Simulation summary

At the r²SCAN level, Ti2GeN [P6_3/mmc] shows a lowest principal value of ρ_e-ph at 300 K from r2SCAN with any correction for spin-orbit interaction of 15.28 μΩ·cm.

At the r²SCAN level, MoP (molybdenum phosphide) [P-6m2] shows a lowest principal value of ρ_e-ph at 300 K from r2SCAN with any correction for spin-orbit interaction of 9.09 μΩ·cm.

At the r²SCAN level, Nb2SiC [P63/mmc] (spin-orbit: if heavy) shows a lowest principal value of ρ_e-ph at 300 K from r2SCAN with any correction for spin-orbit interaction of 12.54 μΩ·cm, a ratio of worst-direction to best-direction resistivity in r2SCAN, after any SOC correction of 1.97, a Ziman resistivity ρ_e-ph at T = 77 K (r²SCAN plus SOC correction, if any) of 1.63 μΩ·cm, a phonon-limited TCR at 300 K (r2SCAN, including any SOC correction) of 0.441 % per K, an electron Drude lifetime τ_D at T = 300 K from r2SCAN, with spin–orbit correction if any of 13.8 fs and a ħω_p (r2SCAN, incl. any SOC correction) of 4.36 eV.

According to r²SCAN, Pt2Mo-type Ni2Mo (spin-orbit: if heavy) has a lowest principal value of ρ_e-ph at 300 K from r2SCAN with any correction for spin-orbit interaction of 11.52 μΩ·cm, a ratio of worst-direction to best-direction resistivity in r2SCAN, after any SOC correction of 2.22, a Ziman resistivity ρ_e-ph at T = 77 K (r²SCAN plus SOC correction, if any) of 1.89 μΩ·cm, a phonon-limited TCR at 300 K (r2SCAN, including any SOC correction) of 0.377 % per K, an electron Drude lifetime τ_D at T = 300 K from r2SCAN, with spin–orbit correction if any of 10.4 fs and a ħω_p (r2SCAN, incl. any SOC correction) of 5.43 eV.

According to r²SCAN, hcp Ag [P63/mmc] has a lowest principal value of ρ_e-ph at 300 K from r2SCAN with any correction for spin-orbit interaction of 1.94 μΩ·cm.

At the r²SCAN level, LiCa4Ni3H12 (lithium calcium nickel hydride) [Im-3m] (spin-orbit: if heavy) shows a lowest principal value of ρ_e-ph at 300 K from r2SCAN with any correction for spin-orbit interaction of 9.44 μΩ·cm, a ratio of worst-direction to best-direction resistivity in r2SCAN, after any SOC correction of 1.00, a Ziman resistivity ρ_e-ph at T = 77 K (r²SCAN plus SOC correction, if any) of 0.55 μΩ·cm, a phonon-limited temperature coefficient of resistivity α (300 K) of 0.683 % per K, an electron Drude lifetime τ_D at T = 300 K from r2SCAN, with spin–orbit correction if any of 32.8 fs and a ħω_p (r2SCAN, incl. any SOC correction) of 3.97 eV.

At the r²SCAN level, Sc3ZnB4 (scandium zinc boride) [Pmmm] (spin-orbit: if heavy) shows a lowest principal value of ρ_e-ph at 300 K from r2SCAN with any correction for spin-orbit interaction of 16.25 μΩ·cm, a ratio of worst-direction to best-direction resistivity in r2SCAN, after any SOC correction of 3.78, a Ziman resistivity ρ_e-ph at T = 77 K (r²SCAN plus SOC correction, if any) of 2.05 μΩ·cm, a phonon-limited temperature coefficient of resistivity α (300 K) of 0.452 % per K, an electron Drude lifetime τ_D at T = 300 K from r2SCAN, with spin–orbit correction if any of 13.6 fs and a ħω_p (r2SCAN, incl. any SOC correction) of 4.05 eV.

At the r²SCAN level, Zr4CN [I4_1md] shows a lowest principal value of ρ_e-ph at 300 K from r2SCAN with any correction for spin-orbit interaction of 37.48 μΩ·cm.

According to r²SCAN, Sc5As4Se [I4/m] (spin-orbit: if heavy) has a lowest principal value of ρ_e-ph at 300 K from r2SCAN with any correction for spin-orbit interaction of 16.23 μΩ·cm, a ratio of worst-direction to best-direction resistivity in r2SCAN, after any SOC correction of 1.05, a Ziman resistivity ρ_e-ph at T = 77 K (r²SCAN plus SOC correction, if any) of 1.66 μΩ·cm, a phonon-limited TCR at 300 K (r2SCAN, including any SOC correction) of 0.389 % per K, an electron Drude lifetime τ_D at T = 300 K from r2SCAN, with spin–orbit correction if any of 23.7 fs and a ħω_p (r2SCAN, incl. any SOC correction) of 3.50 eV.

According to r²SCAN, Zr2Ge (zirconium germanide) [I4/mcm] has a lowest principal value of ρ_e-ph at 300 K from r2SCAN with any correction for spin-orbit interaction of 12.26 μΩ·cm.

According to r²SCAN, Ru4ZnSi3 (ruthenium zinc silicide) [R-3m] (spin-orbit: if heavy) has a lowest principal value of ρ_e-ph at 300 K from r2SCAN with any correction for spin-orbit interaction of 9.42 μΩ·cm, a ratio of worst-direction to best-direction resistivity in r2SCAN, after any SOC correction of 1.83, a Ziman resistivity ρ_e-ph at T = 77 K (r²SCAN plus SOC correction, if any) of 1.60 μΩ·cm, a phonon-limited TCR at 300 K (r2SCAN, including any SOC correction) of 0.374 % per K, an electron Drude lifetime τ_D at T = 300 K from r2SCAN, with spin–orbit correction if any of 14.3 fs and a ħω_p (r2SCAN, incl. any SOC correction) of 5.56 eV.

At the r²SCAN level, the Sr-Co-Al compound SrCo2Al9 [P6/mmm] (spin-orbit: if heavy) shows a lowest principal value of ρ_e-ph at 300 K from r2SCAN with any correction for spin-orbit interaction of 8.05 μΩ·cm, a ratio of worst-direction to best-direction resistivity in r2SCAN, after any SOC correction of 2.02, a Ziman resistivity ρ_e-ph at T = 77 K (r²SCAN plus SOC correction, if any) of 1.31 μΩ·cm, a phonon-limited TCR at 300 K (r2SCAN, including any SOC correction) of 0.398 % per K, an electron Drude lifetime τ_D at T = 300 K from r2SCAN, with spin–orbit correction if any of 36.3 fs and a ħω_p (r2SCAN, incl. any SOC correction) of 3.33 eV.

At the r²SCAN level, ordered Ba0.5Sr0.5Ag2 [P6/mmm] (spin-orbit: if heavy) shows a lowest principal value of ρ_e-ph at 300 K from r2SCAN with any correction for spin-orbit interaction of 12.75 μΩ·cm, a ratio of worst-direction to best-direction resistivity in r2SCAN, after any SOC correction of 2.32, a Ziman resistivity ρ_e-ph at T = 77 K (r²SCAN plus SOC correction, if any) of 3.62 μΩ·cm, a phonon-limited TCR at 300 K (r2SCAN, including any SOC correction) of 0.339 % per K, an electron Drude lifetime τ_D at T = 300 K from r2SCAN, with spin–orbit correction if any of 16.3 fs and a ħω_p (r2SCAN, incl. any SOC correction) of 4.36 eV.

According to r²SCAN, Mg2RhSi2 (magnesium rhodium silicide) [C2/m] has a lowest principal value of ρ_e-ph at 300 K from r2SCAN with any correction for spin-orbit interaction of 13.10 μΩ·cm.

At the r²SCAN level, VRuB4 (vanadium ruthenium boride) [Pmmn] (spin-orbit: if heavy) shows a lowest principal value of ρ_e-ph at 300 K from r2SCAN with any correction for spin-orbit interaction of 9.01 μΩ·cm, a ratio of worst-direction to best-direction resistivity in r2SCAN, after any SOC correction of 7.25, a phonon-limited electrical resistivity at 77 K from the Ziman formula of 0.85 μΩ·cm, a phonon-limited TCR at 300 K (r2SCAN, including any SOC correction) of 0.503 % per K, an electron Drude lifetime τ_D at T = 300 K from r2SCAN, with spin–orbit correction if any of 18.3 fs and a ħω_p (r2SCAN, incl. any SOC correction) of 3.81 eV.

At the r²SCAN level, ScZrPd6 [P63/mmc] shows a lowest principal value of ρ_e-ph at 300 K from r2SCAN with any correction for spin-orbit interaction of 5.55 μΩ·cm.

At the r²SCAN level, Nb9O8N [P4/mmm] (spin-orbit: if heavy) shows a lowest principal value of ρ_e-ph at 300 K from r2SCAN with any correction for spin-orbit interaction of 23.25 μΩ·cm, a ratio of worst-direction to best-direction resistivity in r2SCAN, after any SOC correction of 1.12, a Ziman resistivity ρ_e-ph at T = 77 K (r²SCAN plus SOC correction, if any) of 2.58 μΩ·cm, a phonon-limited TCR at 300 K (r2SCAN, including any SOC correction) of 0.395 % per K, a τ_Drude(300 K) of 9.7 fs and a r2SCAN plasma frequency of 4.59 eV.

According to r²SCAN, zeta-Nb4C3 (spin-orbit: if heavy) has a lowest principal value of ρ_e-ph at 300 K from r2SCAN with any correction for spin-orbit interaction of 25.19 μΩ·cm, a ratio of worst-direction to best-direction resistivity in r2SCAN, after any SOC correction of 2.02, a Ziman resistivity ρ_e-ph at T = 77 K (r²SCAN plus SOC correction, if any) of 2.73 μΩ·cm, a phonon-limited TCR at 300 K (r2SCAN, including any SOC correction) of 0.433 % per K, a τ_Drude(300 K) of 13.1 fs and a r2SCAN plasma frequency of 3.51 eV.

According to r²SCAN, BaMgAg4 [Cmmm] (spin-orbit: if heavy) has a lowest principal value of ρ_e-ph at 300 K from r2SCAN with any correction for spin-orbit interaction of 9.26 μΩ·cm, a ratio of worst-direction to best-direction resistivity in r2SCAN, after any SOC correction of 3.36, a Ziman resistivity ρ_e-ph at T = 77 K (r²SCAN plus SOC correction, if any) of 3.57 μΩ·cm, a phonon-limited TCR at 300 K (r2SCAN, including any SOC correction) of 0.344 % per K, an electron Drude lifetime τ_D at T = 300 K from r2SCAN, with spin–orbit correction if any of 10.6 fs and a ħω_p (r2SCAN, incl. any SOC correction) of 5.25 eV.

At the r²SCAN level, the Mg-Cu-Ga compound Mg2Cu3Ga [R-3m] (spin-orbit: if heavy) shows a lowest principal value of ρ_e-ph at 300 K from r2SCAN with any correction for spin-orbit interaction of 5.35 μΩ·cm, a ratio of worst-direction to best-direction resistivity in r2SCAN, after any SOC correction of 1.27, a Ziman resistivity ρ_e-ph at T = 77 K (r²SCAN plus SOC correction, if any) of 0.91 μΩ·cm, a phonon-limited TCR at 300 K (r2SCAN, including any SOC correction) of 0.367 % per K, an electron Drude lifetime τ_D at T = 300 K from r2SCAN, with spin–orbit correction if any of 19.7 fs and a ħω_p (r2SCAN, incl. any SOC correction) of 6.30 eV.

At the r²SCAN level, Ti2NbB6 (titanium niobium boride) [P6/mmm] (spin-orbit: if heavy) shows a lowest principal value of ρ_e-ph at 300 K from r2SCAN with any correction for spin-orbit interaction of 6.70 μΩ·cm, a ratio of worst-direction to best-direction resistivity in r2SCAN, after any SOC correction of 1.10, a phonon-limited electrical resistivity at 77 K from the Ziman formula of 0.29 μΩ·cm, a phonon-limited TCR at 300 K (r2SCAN, including any SOC correction) of 0.513 % per K, an electron Drude lifetime τ_D at T = 300 K from r2SCAN, with spin–orbit correction if any of 20.2 fs and a ħω_p (r2SCAN, incl. any SOC correction) of 5.92 eV.

According to r²SCAN, the Ca-Mg-Zn compound Ca2Mg2Zn15 [R-3m] (spin-orbit: if heavy) has a lowest principal value of ρ_e-ph at 300 K from r2SCAN with any correction for spin-orbit interaction of 16.37 μΩ·cm, a ratio of worst-direction to best-direction resistivity in r2SCAN, after any SOC correction of 1.14, a Ziman resistivity ρ_e-ph at T = 77 K (r²SCAN plus SOC correction, if any) of 3.01 μΩ·cm, a phonon-limited TCR at 300 K (r2SCAN, including any SOC correction) of 0.355 % per K, an electron Drude lifetime τ_D at T = 300 K from r2SCAN, with spin–orbit correction if any of 10.3 fs and a ħω_p (r2SCAN, incl. any SOC correction) of 5.27 eV.

According to r²SCAN, Ti4AlN3 MAX phase (spin-orbit: if heavy) has a lowest principal value of ρ_e-ph at 300 K from r2SCAN with any correction for spin-orbit interaction of 43.85 μΩ·cm, a ratio of worst-direction to best-direction resistivity in r2SCAN, after any SOC correction of 1.04, a Ziman resistivity ρ_e-ph at T = 77 K (r²SCAN plus SOC correction, if any) of 2.58 μΩ·cm, a phonon-limited TCR at 300 K (r2SCAN, including any SOC correction) of 0.464 % per K, an electron Drude lifetime τ_D at T = 300 K from r2SCAN, with spin–orbit correction if any of 39.5 fs and a ħω_p (r2SCAN, incl. any SOC correction) of 1.66 eV.

At the r²SCAN level, Sc2Zr6TiC9 [P-31m] (spin-orbit: if heavy) shows a lowest principal value of ρ_e-ph at 300 K from r2SCAN with any correction for spin-orbit interaction of 12.03 μΩ·cm, a ratio of worst-direction to best-direction resistivity in r2SCAN, after any SOC correction of 1.01, a Ziman resistivity ρ_e-ph at T = 77 K (r²SCAN plus SOC correction, if any) of 0.54 μΩ·cm, a phonon-limited temperature coefficient of resistivity α (300 K) of 0.507 % per K, an electron Drude lifetime τ_D at T = 300 K from r2SCAN, with spin–orbit correction if any of 19.1 fs and a ħω_p (r2SCAN, incl. any SOC correction) of 4.60 eV.

At the r²SCAN level, the Rh-Zn-Ga compound Rh4Zn2Ga3 [I4/mmm] (spin-orbit: if heavy) shows a lowest principal value of ρ_e-ph at 300 K from r2SCAN with any correction for spin-orbit interaction of 9.24 μΩ·cm, a ratio of worst-direction to best-direction resistivity in r2SCAN, after any SOC correction of 1.06, a Ziman resistivity ρ_e-ph at T = 77 K (r²SCAN plus SOC correction, if any) of 1.54 μΩ·cm, a phonon-limited TCR at 300 K (r2SCAN, including any SOC correction) of 0.359 % per K, an electron Drude lifetime τ_D at T = 300 K from r2SCAN, with spin–orbit correction if any of 27.2 fs and a ħω_p (r2SCAN, incl. any SOC correction) of 4.37 eV.

At the r²SCAN level, Rh8ZnSi3 (rhodium zinc silicide) [Pm] (spin-orbit: if heavy) shows a lowest principal value of ρ_e-ph at 300 K from r2SCAN with any correction for spin-orbit interaction of 49.26 μΩ·cm, a ratio of worst-direction to best-direction resistivity in r2SCAN, after any SOC correction of 1.26, a Ziman resistivity ρ_e-ph at T = 77 K (r²SCAN plus SOC correction, if any) of 8.30 μΩ·cm, a phonon-limited TCR at 300 K (r2SCAN, including any SOC correction) of 0.367 % per K, an electron Drude lifetime τ_D at T = 300 K from r2SCAN, with spin–orbit correction if any of 11.1 fs and a ħω_p (r2SCAN, incl. any SOC correction) of 2.82 eV.

At the r²SCAN level, Sc4SiSe3 [I4/mmm] (spin-orbit: if heavy) shows a lowest principal value of ρ_e-ph at 300 K from r2SCAN with any correction for spin-orbit interaction of 19.18 μΩ·cm, a ratio of worst-direction to best-direction resistivity in r2SCAN, after any SOC correction of 1.87, a Ziman resistivity ρ_e-ph at T = 77 K (r²SCAN plus SOC correction, if any) of 2.76 μΩ·cm, a phonon-limited TCR at 300 K (r2SCAN, including any SOC correction) of 0.378 % per K, an electron Drude lifetime τ_D at T = 300 K from r2SCAN, with spin–orbit correction if any of 12.6 fs and a ħω_p (r2SCAN, incl. any SOC correction) of 4.13 eV.

According to r²SCAN, ScTi3N4 [Pm-3m] (spin-orbit: if heavy) has a lowest principal value of ρ_e-ph at 300 K from r2SCAN with any correction for spin-orbit interaction of 18.78 μΩ·cm, a ratio of worst-direction to best-direction resistivity in r2SCAN, after any SOC correction of 1.00, a Ziman resistivity ρ_e-ph at T = 77 K (r²SCAN plus SOC correction, if any) of 1.53 μΩ·cm, a phonon-limited TCR at 300 K (r2SCAN, including any SOC correction) of 0.433 % per K, an electron Drude lifetime τ_D at T = 300 K from r2SCAN, with spin–orbit correction if any of 5.6 fs and a ħω_p (r2SCAN, incl. any SOC correction) of 6.80 eV.

According to r²SCAN, Al4CuTiScSi [Pmm2] (spin-orbit: if heavy) has a lowest principal value of ρ_e-ph at 300 K from r2SCAN with any correction for spin-orbit interaction of 8.42 μΩ·cm, a ratio of worst-direction to best-direction resistivity in r2SCAN, after any SOC correction of 1.95, a Ziman resistivity ρ_e-ph at T = 77 K (r²SCAN plus SOC correction, if any) of 1.06 μΩ·cm, a phonon-limited TCR at 300 K (r2SCAN, including any SOC correction) of 0.398 % per K, an electron Drude lifetime τ_D at T = 300 K from r2SCAN, with spin–orbit correction if any of 19.7 fs and a ħω_p (r2SCAN, incl. any SOC correction) of 4.83 eV.

At the r²SCAN level, NbGa2Al [I4/mmm] shows a lowest principal value of ρ_e-ph at 300 K from r2SCAN with any correction for spin-orbit interaction of 15.40 μΩ·cm.

According to r²SCAN, ScMgB4 (scandium magnesium boride) [Pmma] (spin-orbit: if heavy) has a lowest principal value of ρ_e-ph at 300 K from r2SCAN with any correction for spin-orbit interaction of 6.92 μΩ·cm, a ratio of worst-direction to best-direction resistivity in r2SCAN, after any SOC correction of 2.92, a Ziman resistivity ρ_e-ph at T = 77 K (r²SCAN plus SOC correction, if any) of 0.28 μΩ·cm, a phonon-limited temperature coefficient of resistivity α (300 K) of 0.597 % per K, an electron Drude lifetime τ_D at T = 300 K from r2SCAN, with spin–orbit correction if any of 26.4 fs and a ħω_p (r2SCAN, incl. any SOC correction) of 4.02 eV.

At the r²SCAN level, Y3C2 (yttrium carbide) [P-3m1] shows a lowest principal value of ρ_e-ph at 300 K from r2SCAN with any correction for spin-orbit interaction of 29.47 μΩ·cm.